First-principles data

## NV⁻ in strained 3C-SiC with ε = (+0.6, +0.6, 0)%
VASP (HSE06) results
zero-field splitting parameter D: 1833 MHz
transverse zero-field splitting E: 1.95 MHz